Simulation summary

Formula	Symmetry	expt.	Functional	Electronic dielectric permittivity εel (r2SCAN meta-GGA)
Ba3Al3N5	P-1	-	r2SCAN	5.68
Rb2Tl4O7	P-31m	-	r2SCAN	5.89
MgB4	Pnma	-	r2SCAN	10.52
Sr4Ta2O9	P-3c1	-	r2SCAN	3.56
Sc2Ti2O7	C2/m	-	r2SCAN	4.28
spinel CdAl2S4	Fd-3m	-	r2SCAN	5.74
Sr5Ta2O10	P21	-	r2SCAN	3.57
Zn4V2O9	P21	-	r2SCAN	4.27
antifluorite Mg2Ge	Fm-3m	electronic permittivity 13.9	r2SCAN	13.03
AgCd2InS4	Pmn2_1	-	r2SCAN	5.84
Sr2CuZn2P3	P6_3/mmc	-	r2SCAN	9.94
CsMgH3	R-3m	-	r2SCAN	3.38